GGA-PBEsol run on Mo4Cr3 [I4/mmm], (100) surface, d_slab = 4.5 Å finished: γ_surf = 3.47 J m-2
HSE run on CdAl4Sb4S [Cm] finished: unit-cell parameter a = 7.511 angstrom, cell parameter along the b axis = 4.336 angstrom, length of lattice vector c = 17.75 angstrom